{"compound": "Ca2 F6 Pb1(101̄0) slab", "space_group": "P3̄m1, trigonal", "system": "10.4 Å film", "method": "GGA-PBE", "E_surf [J/m²]": 0.51}
{"compound": "In2AlAs3", "space_group": "I-4m2", "system": "(100) surface, 6.3 Å film", "method": "GGA-PBEsol", "E_surf [J/m²]": 0.67}
{"compound": "Al6 As5 Sb1(101̄0) slab", "space_group": "P31m, trigonal", "system": "18.3 Å film", "method": "PET-OMat-S+D3(BJ) (machine-learned potential)", "E_surf [J/m²]": 0.86}
{"compound": "Al4 Ga1 Sb5(100) slab", "space_group": "Imm2, orthorhombic", "system": "6.5 Å film", "method": "PBE+D3(BJ)", "remark": "doubtful: it includes the strain energy of another functional's geometry", "E_surf [J/m²]": 0.80}
{"compound": "NaAlSi", "space_group": "P4/nmm", "system": "(100) surface, 4.1 Å film", "method": "AM05", "remark": "doubtful: it includes the strain energy of another functional's geometry", "E_surf [J/m²]": 0.75}
{"compound": "HfNbC2", "space_group": "P4/mmm", "system": "(110) surface, 4.5 Å film", "method": "GGA-PBEsol", "E_surf [J/m²]": 1.95}
{"compound": "Al1 Ga1 P1 Sb1(112̄0) slab", "space_group": "R3m, rhombohedral", "system": "4.2 Å film", "method": "GGA-PBEsol", "E_surf [J/m²]": 0.49}
{"compound": "Pt2Mo-type VNi₂(001) slab", "system": "15.0 Å film", "method": "GGA-PBEsol", "E_surf [J/m²]": 3.04}
{"compound": "Cd1 In1 O4 Sc1(112̄0) slab", "space_group": "R3m, rhombohedral", "system": "5.1 Å film", "method": "SevenNet-l3i5+D3(BJ) (machine-learned potential)", "E_surf [J/m²]": 1.24}
{"compound": "Ru2GeSi", "space_group": "P21", "system": "(001) surface, 4.8 Å film", "method": "DFT-LDA", "remark": "doubtful: it includes the strain energy of another functional's geometry", "E_surf [J/m²]": 2.51}
{"compound": "PtNiGe2", "space_group": "Pmc21", "system": "(010) surface, 12.1 Å film", "method": "r2SCAN+rVV10", "remark": "doubtful: it includes the strain energy of another functional's geometry", "E_surf [J/m²]": 2.04}
{"compound": "N2 Si1 Zn1(112̄0) slab", "space_group": "R3m, rhombohedral", "system": "6.1 Å film", "method": "PET-OMat-S (machine-learned potential)", "E_surf [J/m²]": 1.08}
{"compound": "Cu3 Li1(100) slab", "space_group": "I4/mmm, tetragonal", "system": "3.6 Å film", "method": "GGA-PBE", "E_surf [J/m²]": 1.03}
{"compound": "anti-CdCl2-type Cs₂O(112̄0) slab", "space_group": "R3̄m, rhombohedral", "system": "4.1 Å film", "method": "GGA-PBEsol", "E_surf [J/m²]": 0.14}
{"compound": "D022 TaAl₃(100) slab", "system": "5.8 Å film", "method": "EAM (force field)", "E_surf [J/m²]": 1.06}
{"compound": "B4 MgO(101̄0) slab", "system": "8.6 Å film", "method": "rigid-ion Morse (force field)", "E_surf [J/m²]": 1.22, "observed": "MgO (Fm-3m): mean surface energy 1.04 J/m² (total surface energy, extrapolated to 0 K, heat of solution)"}